* tetragonal LaIr2CdBi2 (P-4m2): r²SCAN+rVV10, with independent particles film extinction coefficient at 248 nm 2.38, film refractive index at 248 nm 2.38
* Mg2HfTiN4 (R-3m): r²SCAN with the gap of HSE06, with independent particles film extinction coefficient at 248 nm 1.30, film refractive index at 248 nm 2.72
* NbV3O10 (Pc): r²SCAN+U with the gap of HSE06, with independent particles film extinction coefficient at 248 nm 1.56, film refractive index at 248 nm 2.82
* orthorhombic SrLa2Se2S2 (Pnma): r²SCAN with the gap of HSE06, with independent particles film extinction coefficient at 248 nm 1.28, film refractive index at 248 nm 2.64
* tetragonal SrMgPF (P4/nmm): r²SCAN with the gap of HSE06, with independent particles film extinction coefficient at 248 nm 1.99, film refractive index at 248 nm 2.87
* orthorhombic Ca2La2Ag2Se3S3 (Pmn21): r²SCAN with the gap of HSE06, with independent particles film extinction coefficient at 248 nm 1.62, film refractive index at 248 nm 2.71
* tetragonal PdSe (P42/m): r²SCAN, with independent particles film extinction coefficient at 248 nm 1.91, film refractive index at 248 nm 1.85
* alpha-AlH3: r²SCAN with the gap of HSE06, with independent particles film extinction coefficient at 248 nm 0.01, film refractive index at 248 nm 2.47